Computed values

Within hybrid DFT (HSE06), O on N's site next to Si on B's site in h-BN [P63/mmc] (at the measured lattice, charge -1, spin 1/2, about C1 symmetry, nucleus: B with 3 N at 1.43 to 1.47 Å, 2.87 Å from the atom with the most spin) (remark: this charge is never the stable one) is found to have an e²qQ/h for ¹¹B of 3.64 MHz, a ηQ of 0.15, a Voronoi atomic spin population ρ of 0.005 electrons, a net s-electron spin within the atom's projector augmented-wave sphere of 0.001 electrons and an integrated p spin density inside the atomic PAW sphere of 0.002 electrons.